Rb2OsF2Cl4 (space group C2/m), neutral Rb interstitial, 36-atom cell by HSE06 (remark: doubtful) => calculated largest energy gap near the Fermi level 1.062 eV
CaH4SeO6 (space group C2/c, no. 15), neutral vacant O site (next to 2 H), 24-atom supercell, referenced to the pure elements by LAK (remark: doubtful: it includes the strain energy of another functional's geometry) => E_f 3.65 eV
LaY3Zn3Ga (space group R3m, no. 160) by r2SCAN => vt (polycrystal) 2.378 km s⁻¹, Debye temperature from elastic constants 274.3 K
InRuCo2C (space group Cmmm, no. 65) by r2SCAN => calculated band gap Eg 0.00 eV
MoOBr4 (space group I4, no. 79), neutral native Br interstitial, supercell size: 30 atoms by r2SCAN+rVV10 => total spin magnetic moment of the cell 1 μB
SrMgLaIn (space group F-43m, no. 216) by OFR2 (remark: doubtful: it includes the strain energy of another functional's geometry) => E_f -0.33 eV/atom
WCrB (space group Immm, no. 71), neutral vacant W site, 30-atom supercell, referenced to the pure elements by PET-OMat-S (machine-learned potential) => E_f 3.98 eV
Mg3La3AuIn2 (space group P-62m, no. 189) by PBEsol => K0 52 GPa
BaCu2Si (space group R-3m), neutral Cu vacancy, 32-atom cell, from the pure elements by r2SCAN => E_f 0.59 eV
γ-Ti3O5 (space group C2/c), Se substituting for O (site 1 of 3), 1 in 20 by r2SCAN (remark: doubtful: the average over energy may be far from the value at the Fermi level itself, and can even change the other way) => average DOS within approximately ±0.4 eV of the Fermi level 0.652 states/eV per atom
AgSnF6 (space group P-1, no. 2), neutral native F interstitial, 32-atom supercell, referenced to the pure elements by r2SCAN => E_f 0.37 eV
Heusler FeCo2Ge, Ti atom occupying a Ge lattice site, sublattice concentration 1/8 by PBEsol+DMFT => largest long-lived d-shell local moment in the paramagnetic state 2.604 μB, highest instantaneous on-site magnetic moment of the d electrons 2.779 μB
Ru6GaGe (space group P-6m2, no. 187) by HISS (remark: doubtful: the cell and its end members may not have kept one structure) => alloy formation enthalpy from the P63/mmc parent compounds Ru3Ge and Ru3Ga -0.053 meV atom⁻¹
yttrium tetraboride (space group P4/mbm, no. 127), vanadium atom occupying an Y lattice site, sublattice concentration 1/8 by PBEsol => average DOS within approximately ±0.4 eV of the Fermi level 0.171 states/eV per atom, spin polarization around the Fermi energy 22.66 %
Zr5In3 (space group P63/mcm, no. 193), neutral interstitial O, supercell of 32 atoms, under indium-rich conditions by HSE06 (remark: doubtful: it includes the strain energy of another functional's geometry) => E_f -5.52 eV
LaSnSe (space group I4/mmm) by PBEsol => stiffness matrix element C33 87.86 GPa, stiffness matrix element C44 26.61 GPa, Poisson's ratio from the Hill-averaged bulk and shear moduli 0.255, polycrystalline P-wave velocity 4.042 km s⁻¹, vt (polycrystal) 2.318 km s⁻¹, Debye temperature from elastic constants 254.3 K